We ran r²SCAN on Sc4InGeN2 (space group P-6m2, #187) and found that its width of hyperbolic range is 0.24 eV and its mean interband ε2 from 800 to 2500 nm is 26. We ran r2SCAN+rVV10 shifted to the HSE06 gap on AgInSeS (space group Cc, #9) and found that its refractive index at 589 nm (at 23° from c) is 2.70, its refractive index at 589 nm (at 13° from a) is 2.82 and its refractive index at 589 nm (along b) is 2.84. We ran r2SCAN+rVV10 on C16H12BrNO2 (space group P-1) and found that its energy of formation is -0.10 eV per atom. When NaMo2O2(PO4)(P2O7) (space group P-1) is calculated with r2SCAN+U, the distance to the next valence band of its spin is 0.10 eV. We ran r2SCAN + SOC on Hf3Co6Si2 (space group Im-3m, #229) and found that its orbital moments (spins along a, Hf) is -0.016 μB and its orbital moments (spins along a, Co) is 0.053 μB. When LiAcPd2Ge2 (space group P-3m1, #164) is calculated with r²SCAN, the states at the Fermi level is 0.40 per eV per atom. When MgCuAl3 (space group P21/m) is calculated with r²SCAN, the quadrupole coupling size (Cu) is 8.86 MHz and the highest NQR line (Cu) is 5.10 MHz. When Pd4B (space group C2/c, #15) is calculated with r²SCAN, the states at the Fermi level is 0.28 per eV per atom.